Simulation summary

We ran DFT (PBE) on K$_2$Hf$_3$Se$_6$ (No. 12) and found that its formation energy is -1.35 eV/atom.

When La3Fe2Si2P (I4/mmm) is calculated with r2SCAN meta-GGA, the formation energy is -0.78 eV/atom.

When anti-NiAs-type rhodium monoboride is calculated with DFT (PBE), the formation energy is -0.39 eV/atom.

When AlMo$_6$S$_8$ (No. 1) is calculated with r2SCAN meta-GGA, the formation energy is -0.84 eV/atom.